Simulation summary

At the ωB97M-V/SMD//B3LYP-D4 level, the first intermediate in the aqueous cleavage of the Si-Si bond of SiH3-SiH3 (a cluster model of silicon) by F⁻ (6 further explicit waters, etchant at 1 mol/L, associative path; at this point: adduct) shows a Si–Si(leaving group) Wiberg bond index of 0.97, a central Si atomic charge (IAO) of 0.56 e, an intrinsic atomic orbital (IAO) charge of the departing silicon of 0.33 e and a Si-F Wiberg bond order (new bond) of 0.25.
At the ωB97M-V/SMD//B3LYP-D4 level, the intermediate in the aqueous oxidation of the Si-Si bond of Si(OH)3-Si(SiH3)3 (a cluster model of silicon) by H2O2 (3 further explicit waters, etchant at 1 mol/L, multistep oxidation; at this point: adduct) shows a Si–Si(leaving group) Wiberg bond index of 0.83, a central Si atomic charge (IAO) of 1.54 e and an intrinsic atomic orbital (IAO) charge of the departing silicon of -0.26 e.
At the ωB97M-V/SMD//B3LYP-D4 level, the third transition state in the aqueous oxidation of the Si-Si bond of SiF3-SiH2SiH3 (a cluster model of silicon) by H2O2 (3 further explicit waters, etchant at 1 mol/L, multistep oxidation; at this point: Si-O forms, Si-Si breaks, O-O breaks and H transfer) shows a Si–Si(leaving group) Wiberg bond index of 0.68, a central Si atomic charge (IAO) of 1.75 e and an intrinsic atomic orbital (IAO) charge of the departing silicon of 0.13 e.
At the ωB97M-V/SMD//B3LYP-D4 level, the intermediate in the aqueous oxidation of the Si-Si bond of SiH(SiH3)F-SiH3 (a cluster model of silicon) by H2O2 with NH3 (3 further explicit waters, etchant at 1 mol/L, its parts already together, multistep oxidation; at this point: adduct) shows a Si–Si(leaving group) Wiberg bond index of 0.95, a central Si atomic charge (IAO) of 0.77 e, an intrinsic atomic orbital (IAO) charge of the departing silicon of 0.33 e and a Si-O Wiberg bond order (new bond) of 0.43.
At the ωB97M-V/SMD//B3LYP-D4 level, the first intermediate in the aqueous oxidation of the Si-Si bond of SiH(OH)2-SiH3 (a cluster model of silicon) by peracetic acid with HF (3 further explicit waters, etchant at 1 mol/L, its parts already together, multistep oxidation; at this point: adduct) shows a Si–Si(leaving group) Wiberg bond index of 0.88, a central Si atomic charge (IAO) of 1.21 e and an intrinsic atomic orbital (IAO) charge of the departing silicon of 0.31 e.
At the ωB97M-V/SMD//B3LYP-D4 level, the first intermediate in the aqueous cleavage of the Si-Si bond of SiH3-SiH3 (a cluster model of silicon) by HF2⁻ (4 further explicit waters, etchant at 1 mol/L, associative path; at this point: adduct) shows a Si–Si(leaving group) Wiberg bond index of 0.86, a central Si atomic charge (IAO) of 0.63 e, an intrinsic atomic orbital (IAO) charge of the departing silicon of 0.22 e and a Si-F Wiberg bond order (new bond) of 0.27.
According to ωB97M-V/SMD//B3LYP-D4, the intermediate in the aqueous oxidation of the Si-Si bond of SiH2(OH)-SiH3 (a cluster model of silicon) by peracetic acid with HF (3 further explicit waters, etchant at 1 mol/L, its parts already together, multistep oxidation; at this point: adduct) has a Si–Si(leaving group) Wiberg bond index of 0.92, a central Si atomic charge (IAO) of 0.90 e and an intrinsic atomic orbital (IAO) charge of the departing silicon of 0.32 e.
At the ωB97M-V/SMD//B3LYP-D4 level, the first transition state in the aqueous cleavage of the Si-Si bond of Si(OH)F-Si on an edge of a ten-atom cage cut from silicon and capped with H, as on a (100) face (a cluster model of silicon) by HF with H3O⁺ (3 further explicit waters, etchant at 1 mol/L, its parts already together, associative path; at this point: Si-F forms and H transfer) shows a Si–Si(leaving group) Wiberg bond index of 0.94, a central Si atomic charge (IAO) of 1.08 e, an intrinsic atomic orbital (IAO) charge of the departing silicon of 0.00 e and a Wiberg index for the partially formed Si-F bond of 0.16.